DFT results

1. HfTiN2Br2 in P2/m: DFT-LDA (remark: doubtful: it includes the strain energy of another functional's geometry) energy of mixing from TiNBr and HfNBr in the R-3m structure 18.12 meV/atom
2. CaFe$_{2}$SiP in No. 107: HSE06 hybrid DFT formation energy -0.16 eV/atom
3. skippenite (Bi2Se2Te) in R-3m, -1.5% biaxial strain in the (0001) plane: r²SCAN+D3(BJ) lowest optical phonon at the zone centre (negative if imaginary) 42.46 cm⁻¹
4. Hf$_{3}$N$_{4}$ (hafnium(IV) nitride) in No. 62: r2SCAN meta-GGA (remark: without LO-TO splitting) highest zone-center phonon frequency 796 cm-1
5. CaYSe$_{2}$ in No. 166: r2SCAN meta-GGA formation energy -2.16 eV/atom
6. Ca2Sn3As in Cm: HISS volume 27.0 Å³/atom
7. TlLaTe$_{2}$ in No. 160: DFT (PBEsol) (remark: without LO-TO splitting) highest zone-center phonon frequency 132 cm-1
8. ordered Ba$_{1.5}$Sr$_{0.5}$HfSe$_{3}$S in No. 5: r2SCAN meta-GGA (remark: doubtful) hole mass (harmonic mean over directions) 1.546 m_e
9. ordered Hg$_{0.5}$Zn$_{0.5}$Se$_{0.75}$Te$_{0.25}$ in No. 8: Stillinger-Weber (force field) (remark: without LO-TO splitting) highest zone-center phonon frequency 305 cm-1
10. AgInI$_{4}$ in No. 82, at 3 gigapascals: DFT-LDA calculated smallest direct gap 1.335 eV
11. ZrSiC$_{2}$ in No. 156: revTPSS formation energy -0.08 eV/atom
12. Co$_{2}$SbAsS$_{2}$ in No. 4, uniaxially strained by +3% along [001]: DFT-LDA energy relative to the unstrained cell 12.41 meV/atom, uniaxial stress, positive in tension 8.756 GPa
13. ordered Mg$_{0.6}$Zn$_{0.4}$O in No. 139, strained +1.8% in shear between [001] and [100]: PET-MAD-S 1.6+D3(BJ) (machine-learned potential) energy relative to the unstrained cell 1.166 meV/atom, shear stress 2.205 GPa
14. Hf$_{4}$AuC$_{2}$As in No. 187: DFT (PBEsol) phonon-limited resistivity at 300 K 32.8 μΩ cm
15. SrGeP$_{2}$ in No. 122: SevenNet-0 (machine-learned potential) volume 24.2 Å³/atom
16. CaRhO6Cl in P312: DFT (PBEsol) (remark: doubtful: two programs disagree under PBEsol) mean electron effective mass 2.86 m_e